SrPbBi4O8 [Cm], constrained to the BaSrBi4O8 lattice / r2SCAN+D3(BJ) / mean distance to the nearest neighbour 2.131 Å / mean distance from the Pb site to its 7 nearest neighbours 2.679 Å
WInO4 [Cmmm] / DFT (PBEsol) / lowest optical phonon at the zone centre (negative if imaginary) 99.15 cm⁻¹